a-In-Zn-O (cation ratio In:Zn = 5:1), In atom (neighbours O at 2.15, 2.15, 2.18, 2.18 and 2.39 Å; H at 1.96 Å; nearest metal Zn at 2.87 Å; 1.96 Å from the defect) at an O vacancy holding one H (charge 0; as H on metal; the missing O was bonded to 4 In; nearest metals In at 1.8 Å, In at 2.4 Å, In at 2.7 Å, In at 2.7 Å and Zn at 3.4 Å) by LAK on r2SCAN geometries (remark: not checked against measurements; a learned potential made the glass; it may ionize in a larger cell; the isotropic part lacks core polarization; this form is never the stable one in HSE06) -> isotropic ¹¹⁵In hyperfine coupling 50.6 MHz, principal ¹¹⁵In hyperfine value (smallest in size) 44.1 MHz, principal ¹¹⁵In hyperfine value (middle in size) 45.0 MHz, principal ¹¹⁵In hyperfine value (largest in size) 62.8 MHz